Simulation summary

wurtzite AlN [P63mc], Zn on Al's site next to Zn on Al's site, charge +1, spin 3/2, about Cs symmetry, nucleus: Zn with 4 N at 1.93 to 2.17 Å, part of the defect, 2.17 Å from the atom with the most spin, mean of 2 alike
functional: r²SCAN on HSE06 geometries
quadrupole coupling eQVzz/h of ⁶⁷Zn: 36.8 MHz
net spin on the atom (in its Voronoi cell): 0.106 electrons